Computed values

r2SCAN run on MoP [P-6m2], substrate-free layer, 0.65 nm thick, parallel to the (11-20) plane, 4 atomic layers, with 5.6 N atoms/nm² adsorbed in an ordered layer on the top face (remark: magnetic here, unlike the bulk, perhaps spuriously; functionals differ widely on its moments) finished: density of states at the Fermi level (per atom of the conductor) = 0.509 states/(eV atom)
r2SCAN run on In-Zn-O in the amorphous phase (In:Zn at. ratio 1:2), nearest metal to an H on metal at an O vacancy holding one H (charge +1) (remark: such values missed their lab check; a learned potential made the glass; some sites include a lasting rearrangement of the glass) finished: size of the quadrupole coupling C_Q of ⁶⁷Zn (mean over 18 sites where that is Zn) = 18.6 MHz, size of the quadrupole coupling C_Q of ⁶⁷Zn (lowest of 18 sites where that is Zn) = 7.6 MHz, size of the quadrupole coupling C_Q of ⁶⁷Zn (highest of 18 sites where that is Zn) = 29.0 MHz, scatter (1σ) of the size of the quadrupole coupling C_Q of ⁶⁷Zn (over 18 sites where that is Zn) = 6.1 MHz